Computed values

| formula | case | functional | remark | result |
|---|---|---|---|---|
| indium gallium oxide (amorphous, 1 In per 1 Ga) | Ga atom (neighbours O at 1.82, 1.85, 1.90 and 2.31 Å; H at 1.69 Å; nearest metal Ga at 2.95 Å; 1.69 Å from the defect) at an O vacancy holding one H (charge +1; as H on metal; the missing O was bonded to 3 In and 1 Ga; nearest metals Ga at 1.8 Å, In at 2.3 Å, In at 2.4 Å, Ga at 3.2 Å and In at 3.3 Å) | LAK on r²SCAN geometries | such values missed their lab check; a learned potential made the glass | ⁷¹Ga quadrupole coupling constant (C_Q) -8.7 MHz; quadrupole asymmetry parameter η 0.38 |
| amorphous Ga$_{2}$O$_{3}$ | Ga atom (bonded to 5 O at 1.85 to 2.09 Å), no defects, quench #4 | HSE06 on r²SCAN geometries | such values missed their lab check; a learned potential made the glass; the sign means little, as η is near 1 | ⁷¹Ga quadrupole coupling constant (C_Q) 9.3 MHz |
| amorphous InGaZnO4 of low density (5.53 g/cm³) | Ga atom (bonded to 4 O; 3.74 Å from the defect) at an O vacancy holding one H (charge +1; as H on metal; the missing O was bonded to 1 Ga and 2 Zn; nearest metals Ga at 1.7 Å, Zn at 2.0 Å, Ga at 3.0 Å, Zn at 3.1 Å and Ga at 3.7 Å) | r²SCAN | such values missed their lab check; a learned potential made the glass; the sign means little, as η is near 1 | ⁷¹Ga quadrupole coupling constant (C_Q) -12.5 MHz; quadrupole asymmetry parameter η 0.97 |
| amorphous Ga-Zn oxide (Ga:Zn = 1:1) | Ga atom (bonded to 4 O at 1.83 to 1.88 Å), defect-free, quenched sample 1 | r²SCAN with semicore states | such values missed their lab check; a learned potential made the glass | ⁷¹Ga quadrupole coupling constant (C_Q) 22.2 MHz |